Calculated properties

When the first transition state in the aqueous cleavage of the Ta-N bond of TaO(OH)2-NHTaO(OH)2 (a cluster model of the oxidised surface of a nitride of Ta) by HF2⁻ (3 further explicit waters, etchant at 1 mol/L, a path on which the metal first binds the new group; at this point: Ta-F forms) is calculated with ωB97M-V/SMD//B3LYP-D4, the Ta-N Wiberg bond order (bond to the leaving group) is 0.51, the intrinsic atomic orbital charge on the central Ta is 1.92 e, the intrinsic atomic orbital charge on the leaving N is -0.97 e and the Ta-F Wiberg bond order (forming bond) is 0.05.